Simulation summary

Formula  Space group  Method  Result
LaFeGa3  Pm-3m  r2SCAN meta-GGA  net magnetic moment μ 0.0 μB per atom
CuInHfS₄  Imma  HSE06 hybrid DFT  calculated electronic band gap 1.3 eV
MnAlGe  Pnma  r2SCAN meta-GGA  Mn 3d PDOS at E_F (states/eV/Mn atom) 0.62; Al 3p PDOS at E_F (states/eV/Al atom) 0.17; Ge 4s PDOS at E_F (states/eV/Ge atom) 0.042; Ge 4p PDOS at E_F (states/eV/Ge atom) 0.16
PdAu₅Zn₆  Cmmm  r2SCAN meta-GGA  mean Bader charge on palladium atoms -0.45 e; mean Bader charge on gold atoms -0.63 e; mean Bader charge on zinc atoms 0.60 e